First-principles data

| formula | space group | case | method | remark | result |
|---|---|---|---|---|---|
| tungsten carbide WC | #187 | O_i migration, rate-limiting transition state for 3D diffusion, O with 1 C and 1 W neighbors | r²SCAN | - | q_Bader(O) -1.14 e; O Bader volume 7.0 Å^3 |
| pristine molybdenum (110) substrate | - | Al atom (in C2H6Al; bonded to 2 C, and to 3 Mo of the surface) of the adsorbed product of the step AlMe3 → AlMe2* + Me*, θ = 0.89 nm⁻² | RPBE ΔSCF on r2SCAN+rVV10 geometries | its lab check passed, but had no case like this; its calibration, in a metal, may not carry over; the product may have lower forms | Al 2p3/2 core-level binding energy relative to EF (calibrated against one experimental peak) 72.26 eV |
| clean (001) face of HfO2 in the monoclinic phase | - | surface Hf atom (bonded to 6 O; 0.9 Å below the adsorbate-free surface's top heavy atom) beside reacted acetylacetone (enol) (split into C5H7O2 (on Hf) and H (on O)), θ = 0.95 nm⁻² | r2SCAN ΔSCF on r2SCAN+rVV10 geometries | its lab check passed, but had no case like this; the surface is metastable, as it has a lower form; other products may be lower; less sure for a transition metal in a compound | ΔEB(Hf 4f7/2) relative to the substrate line -0.09 eV; Hf 4f7/2 core-level shift excluding final-state screening, relative to the same line of the substrate -0.25 eV; relaxation contribution to the Hf 4f7/2 chemical shift with respect to the substrate peak 0.16 eV |
| indium zinc oxide (amorphous, 1 In per 3 Zn) | - | Zn atom (bonded to 4 O; 3.42 Å from the defect) at interstitial H (charge -1; as a hydroxyl; nearest metals Zn at 2.3 Å, Zn at 2.4 Å, Zn at 2.5 Å, Zn at 2.7 Å and Zn at 2.9 Å) | HSE06 on r2SCAN geometries | such values missed their lab check; a learned potential made the glass; it may ionize in a larger cell; metals trap two of the electrons, and in HSE06 such forms are almost never as stable as charge +1; includes a lasting rearrangement of the glass | QCC C_Q for Zn-67 35.6 MHz |
| gas-phase reaction SiHMe3 + H2O → SiMe3(OH) + H2 | - | - | CCSD(T)//PBE0-D3(BJ) | - | enthalpy of reaction at 298 K -91.7 kJ/mol |
| Ir | #225 | self-supporting film (orientation (110), thickness 1.09 nm), thickness: 8 atomic layers, adsorbate: N (ordered, top side only), coverage: 9.5 atoms/nm² | r²SCAN | the adsorbed layer is unstable against desorbing as molecules | Fermi-level DOS normalized per conductor atom 1.11 states/(eV atom) |
| LaF3 (bulk) | P-3c1 | etch reaction LaF3(s) + 2 NH3(g) → LaF3(NH3)2(g) | ωB97M-V//r2SCAN+rVV10 | only r2SCAN+rVV10 has a lab check's verdict | energy change of the overall reaction per etched atom 2.92 eV |
| gas-phase reaction Mo(iPrCp)2H2 + NH3 → Mo(iPrCp)H2(NH2) + iPrCpH | - | - | ωB97M-V//PBE0-D3(BJ) | not checked against measurements; the saddle lies below the separated products; the functionals disagree widely; the barrier from the reactants' complex may be much higher | ΔH^‡ at 298 K for one step, referenced to isolated reactants 217.0 kJ/mol; one-step free-energy barrier at T = 298 K and p = 1 bar, measured from the isolated reactants 265 kJ/mol; one-step free-energy barrier at T = 500 K and p = 1 bar, measured from the isolated reactants 299 kJ/mol; one-step free-energy barrier at T = 700 K and p = 1 bar, measured from the isolated reactants 331 kJ/mol |